Calculated properties

Compound & Case & Method & Remark & Result \\
\hline
amorphous multicomponent oxide with In, Ga and Zn cations in a mole ratio of 2:1:3 & O atom (bonded to 3 In and 1 Zn; 2.60 Å from the defect) at an O vacancy holding one H (charge -1; as H on metal; the missing O was bonded to 2 In and 2 Zn; nearest metals Zn at 1.5 Å, In at 1.7 Å, Zn at 2.1 Å, In at 2.5 Å and In at 3.5 Å) & r²SCAN & such values missed their lab check; a learned potential made the glass; it may ionize in a larger cell; metals trap two of the electrons, and in HSE06 such forms are almost never as stable as charge +1 & NQCC C_Q for ¹⁷O 2.78 MHz; η (EFG) 0.64 \\
amorphous multicomponent oxide with In, Ga and Zn cations in a mole ratio of 1:2:1 & O atom (bonded to 3 In and 1 Zn; 2.92 Å from the defect) at an O vacancy with one H 3.9 Å away (charge -1; as H on metal; the missing O was bonded to 1 In, 2 Ga and 1 Zn; the metals nearest to the vacant site are Ga at 1.8 Å, In at 2.0 Å, In at 2.2 Å, Zn at 2.5 Å and In at 3.2 Å) & r²SCAN & such values missed their lab check; a learned potential made the glass; the structure isn't a minimum in HSE06; metals trap two of the electrons, and in HSE06 such forms are almost never as stable as charge +1 & NQCC C_Q for ¹⁷O -3.49 MHz; η (EFG) 0.62 \\
amorphous multicomponent oxide with In, Ga and Zn cations in a mole ratio of 1:4:1 & O atom (bonded to 2 Ga; 2.85 Å from the defect) at an O vacancy holding one H (charge -1; as H on metal; the missing O was bonded to 3 Ga; nearest metals Ga at 1.7 Å, Ga at 1.7 Å, Ga at 1.7 Å, Ga at 3.5 Å and Ga at 3.7 Å) & LAK on r²SCAN geometries & such values missed their lab check; a learned potential made the glass; metals trap two of the electrons, and in HSE06 such forms are almost never as stable as charge +1 & NQCC C_Q for ¹⁷O -5.49 MHz \\
amorphous In-Zn oxide (In:Zn = 5:1) & O atom (bonded to 3 In and 1 Zn; 3.32 Å from the defect) at an O vacancy (charge 0; the missing O was bonded to 4 In; nearest metals In at 1.9 Å, In at 1.9 Å, In at 2.3 Å, In at 2.4 Å and In at 3.8 Å) & r²SCAN & such values missed their lab check; a learned potential made the glass; it may ionize in a larger cell & NQCC C_Q for ¹⁷O -3.13 MHz; η (EFG) 0.69 \\
amorphous multicomponent oxide with In, Ga and Zn cations in a mole ratio of 2:3:1 & O atom (neighbours Ga at 1.91 Å (which has 4 O), In at 2.10 Å (5 O), In at 2.17 Å (6 O), Zn at 2.19 Å (5 O); 2.64 Å from the defect) at an O vacancy holding one H (charge -1; as H on metal; the missing O was bonded to 1 In, 2 Ga and 1 Zn; nearest metals Ga at 1.6 Å, Ga at 1.8 Å, Zn at 2.5 Å, In at 2.8 Å and Ga at 3.3 Å) & HSE06 on r²SCAN geometries & such values missed their lab check; a learned potential made the glass; metals trap two of the electrons, and in HSE06 such forms are almost never as stable as charge +1 & NQCC C_Q for ¹⁷O 3.26 MHz; η (EFG) 0.41 \\
amorphous In-Ga oxide (In:Ga = 1:2) & O atom (bonded to 1 In and 3 Ga at 1.86 to 2.23 Å), defect-free, quenched sample 8 & HSE06 on r²SCAN geometries & such values missed their lab check; a learned potential made the glass & NQCC C_Q for ¹⁷O 2.51 MHz \\
amorphous multicomponent oxide with In, Ga and Zn cations in a mole ratio of 3:1:1 & O atom (bonded to 3 In and 1 Zn; 3.77 Å from the defect) at an O vacancy holding one H (charge +1; as H on metal; the missing O was bonded to 2 In and 2 Zn; nearest metals Zn at 1.9 Å, Zn at 1.9 Å, In at 2.1 Å, In at 2.5 Å and Zn at 3.7 Å) & LAK on r²SCAN geometries & such values missed their lab check; a learned potential made the glass & NQCC C_Q for ¹⁷O -1.49 MHz \\
amorphous In-Ga-Zn oxide (In:Ga:Zn = 2:1:2) & O atom (bonded to 2 In and 2 Zn; 3.51 Å from the defect) at an O vacancy (charge 0; the missing O was bonded to 3 In and 1 Zn; nearest metals In at 1.7 Å, Zn at 1.8 Å, In at 2.1 Å, In at 2.6 Å and Zn at 3.5 Å) & LAK on r²SCAN geometries & such values missed their lab check; a learned potential made the glass & NQCC C_Q for ¹⁷O 1.40 MHz \\
non-crystalline In-Zn oxide of metal composition In:Zn = 1:3 & O atom (bonded to 1 In and 3 Zn at 1.96 to 2.18 Å), undefected host, quenched structure no. 7 & HSE06 on r²SCAN geometries & such values missed their lab check; a learned potential made the glass & NQCC C_Q for ¹⁷O -2.31 MHz \\
amorphous In-Ga oxide (In:Ga = 3:1) & O atom (bonded to 1 In and 2 Ga; 3.26 Å from the defect) at interstitial H (charge -1; as a hydroxyl; nearest metals Ga at 2.7 Å, Ga at 2.7 Å, In at 2.8 Å, In at 2.8 Å and Ga at 3.2 Å) & LAK on r²SCAN geometries & such values missed their lab check; a learned potential made the glass; metals trap two of the electrons, and in HSE06 such forms are almost never as stable as charge +1; includes a lasting rearrangement of the glass & NQCC C_Q for ¹⁷O 4.08 MHz \\
amorphous multicomponent oxide with In, Ga and Zn cations in a mole ratio of 1:1:4 & O atom (bonded to 1 Ga and 3 Zn; 2.74 Å from the defect) at interstitial H (charge -1; as H on metal; nearest metals Zn at 1.6 Å, Zn at 1.8 Å, Zn at 2.7 Å, Zn at 3.0 Å and Ga at 3.1 Å) & LAK on r²SCAN geometries & such values missed their lab check; a learned potential made the glass; usually not the lowest form at this charge & NQCC C_Q for ¹⁷O -2.69 MHz \\
amorphous multicomponent oxide with In, Ga and Zn cations in a mole ratio of 3:2:1 & O atom (bonded to 2 In and 1 Ga; 2.96 Å from the defect) at interstitial H (charge -1; as H on metal; nearest metals In at 1.9 Å, In at 2.2 Å, In at 2.7 Å, In at 2.8 Å and Ga at 2.9 Å) & LAK on r²SCAN geometries & such values missed their lab check; a learned potential made the glass; usually not the lowest form at this charge & NQCC C_Q for ¹⁷O 4.52 MHz \\
non-crystalline In-Ga oxide of metal composition In:Ga = 1:5 & O atom (bonded to 2 In and 2 Ga at 1.91 to 2.36 Å), undefected host, quenched structure no. 4 & r²SCAN & such values missed their lab check; a learned potential made the glass; the sign means little, as η is near 1 & NQCC C_Q for ¹⁷O -1.61 MHz; η (EFG) 0.90 \\
amorphous multicomponent oxide with In, Ga and Zn cations in a mole ratio of 2:1:1 & O atom (bonded to 1 In, 1 Ga and 1 Zn; 3.07 Å from the defect) at an O vacancy (charge +2; the missing O was bonded to 1 In, 2 Ga and 1 Zn; nearest metals In at 1.9 Å, Ga at 2.2 Å, Zn at 2.2 Å, Ga at 2.3 Å and Zn at 2.9 Å) & HSE06 on r²SCAN geometries & such values missed their lab check; a learned potential made the glass & NQCC C_Q for ¹⁷O -3.03 MHz \\
amorphous InGaZnO$_4$ & O atom (bonded to 1 In, 1 Ga and 1 Zn; 2.52 Å from the defect) at an O vacancy holding one H (charge -1; as H on metal; the missing O was bonded to 2 Ga and 1 Zn; nearest metals Ga at 1.4 Å, Zn at 1.9 Å, Ga at 2.3 Å, Ga at 3.0 Å and Zn at 3.4 Å) & LAK on r²SCAN geometries & such values missed their lab check; a learned potential made the glass; it may ionize in a larger cell; metals trap two of the electrons, and in HSE06 such forms are almost never as stable as charge +1 & NQCC C_Q for ¹⁷O 4.22 MHz \\
amorphous multicomponent oxide with In, Ga and Zn cations in a mole ratio of 5:1:6 & O atom (bonded to 2 In and 2 Zn; 2.66 Å from the defect) at an O vacancy with one H 3.7 Å away (charge -1; as H on metal; the missing O was bonded to 2 In and 2 Zn; the metals nearest to the vacant site are Zn at 1.8 Å, In at 2.0 Å, Zn at 2.3 Å, In at 2.7 Å and In at 3.4 Å) & r²SCAN & such values missed their lab check; a learned potential made the glass; it may ionize in a larger cell; metals trap two of the electrons, and in HSE06 such forms are almost never as stable as charge +1 & NQCC C_Q for ¹⁷O -2.66 MHz; η (EFG) 0.86 \\